DFT results

Within r²SCAN, monoclinic Cu$_{6}$La$_{2}$CaBa$_{3}$O$_{13}$ [#8] is found to have a nearest neighbours (Cu–O) of 1.80 Å, a nearest neighbours (Ca–O) of 2.33 Å, a nearest neighbours (La–O) of 2.46 Å and a nearest neighbours (Ba–O) of 2.74 Å.
hexagonal palladium indium phosphide (Pd$_{6}$In$_{2}$P) [#189] was studied in r²SCAN, where its nearest neighbours (Pd–P) equals 2.39 Å and its nearest neighbours (Pd–In) equals 2.73 Å.
tetragonal strontium calcium palladium arsenide (Sr$_{2}$CaPd$_{4}$As$_{3}$) [#115] was studied in r²SCAN, where its nearest neighbours (Pd–As) equals 2.46 Å, its nearest neighbours (Ca–Pd) equals 2.80 Å and its nearest neighbours (Sr–As) equals 3.26 Å.
cubic Am$_{2}$CrGa$_{6}$ intermetallic [#225] was studied in r²SCAN, where its nearest neighbours (Cr–Ga) equals 2.57 Å and its nearest neighbours (Am–Ga) equals 3.17 Å.
Within r²SCAN, rhombohedral rubidium lithium copper fluoride (Rb$_{2}$LiCu$_{3}$F$_{12}$) [#166] is found to have a nearest neighbours (Cu–F) of 1.84 Å, a nearest neighbours (Li–F) of 2.01 Å and a nearest neighbours (Rb–F) of 2.92 Å.
Within r²SCAN, NdCoSi [P4/nmm] is found to have a nearest neighbours (Co–Si) of 2.33 Å and a nearest neighbours (Nd–Co) of 2.97 Å.
tetragonal radium gold indium oxide (Ra$_{2}$AuInO$_{4}$) [#123] was studied in r²SCAN, where its nearest neighbours (Au–O) equals 2.00 Å, its nearest neighbours (In–O) equals 2.11 Å and its nearest neighbours (Ra–O) equals 2.89 Å.
orthorhombic copper cadmium oxide (Cu$_{2}$CdO$_{3}$) [#59] was studied in r²SCAN, where its nearest neighbours (Cu–O) equals 1.90 Å and its nearest neighbours (Cd–O) equals 2.18 Å.